[r²SCAN+rVV10] rhombohedral metallic silver (Ag) (space group R-3m): incompressibility = 113 GPa; vs lab value: Ag (phase not stated): bulk modulus = 103.6 GPa (293 K, cubic, from single-crystal elastic constants)
[r2SCAN] InGaS3 (space group P61), (11-20) surface: surface energy σ = 0.4 J/m2
[G0W0 with the Bethe-Salpeter equation (from r²SCAN)] RbCa2Mo2O8(OH)·H2O (space group Cm): computed optical energy gap from BSE on top of G0W0 = 5.00 eV, lowest direct exciton energy (G0W0+BSE) = 5.09 eV, computed exciton binding energy E_b accounted for in the optical band gap = 2.72 eV
[r2SCAN] RbCuHfS3 (space group Cmcm), (130) surface: surface energy σ = 0.4 J/m2